zincblende BeTe / G0W0@r2SCAN (with r2SCAN's spin-orbit coupling added) / calculated least direct gap by G0W0 with spin-orbit coupling: 4.75 eV / calculated excess of the least direct gap over the band gap by G0W0 with spin-orbit coupling: 1.79 eV
PbSnO3 (R-3, #148) / G0W0@r2SCAN (with r2SCAN's spin-orbit coupling added) / calculated least direct gap by G0W0 with spin-orbit coupling: 4.90 eV / calculated excess of the least direct gap over the band gap by G0W0 with spin-orbit coupling: 0.09 eV
Ca2CdS3 (P-3m1) / G0W0@r2SCAN (with r2SCAN's spin-orbit coupling added) / calculated least direct gap by G0W0 with spin-orbit coupling: 4.41 eV / calculated excess of the least direct gap over the band gap by G0W0 with spin-orbit coupling: 0.18 eV
Bi2O3 (C2/m, #12) / G0W0@r2SCAN (with r2SCAN's spin-orbit coupling added) / calculated least direct gap by G0W0 with spin-orbit coupling: 3.10 eV / calculated excess of the least direct gap over the band gap by G0W0 with spin-orbit coupling: 0.18 eV